Calculated properties

Boltzmann equation in r²SCAN predicts that SrGe (P212121) (temperature: 300) has a direction-averaged lattice contribution to the thermal conductivity at 300 K from Boltzmann transport theory at the r2SCAN level of 1.64 W/m·K, a lattice thermal conductivity along the least conductive direction at 300 K (BTE, r2SCAN) of 1.16 W/m·K, a lattice thermal conductivity anisotropy ratio κ<sub>max</sub>/κ<sub>min</sub> at 300 K (BTE, r2SCAN) of 1.74, a mean relative phonon linewidth at 300 K (BTE, r2SCAN) of 1.61 % and an off-diagonal share of the lattice thermal conductivity at 300 K from r2SCAN Boltzmann transport of 10.39 %.
r²SCAN+U predicts that Ca<sub>4</sub>Ni<sub>3</sub>V(P<sub>2</sub>O<sub>7</sub>)<sub>4</sub> (P1) (remark: the magnetic order is undecided) has a largest site-resolved magnetic moment of 2.30 μB, a magnetization of 0.02 T and an energy by which FM order is favored over the best competing order of -2 meV per magnetic atom.